Q: What does LDA give for SnBiSbTe4 (R3m)?
A: The bulk modulus B is 42 GPa.

Q: What does PET-OMat-S+D3(BJ) (machine-learned potential) give for Zn3SeTe2 (Cm, no. 8)?
A: The bulk modulus B is 52 GPa.

Q: What does MACE-MPA-0 (machine-learned potential) give for In2GaAlSb3As (Amm2, no. 38)?
A: The bulk modulus B is 47 GPa.

Task: estimate the MACE-MPA-0 (machine-learned potential) result for GaScIn2O6 (R3, no. 146).
Answer: bulk modulus B 159 GPa